First-principles data

binary-encounter-Bethe (BEB) theory on G0W0 levels//ωB97X-D3(BJ) gives gaseous InHCl2 (name: dichlorohydridoindium) (remark: this method missed its lab check) a peak total electron-impact ionization cross section of 11.3 Å².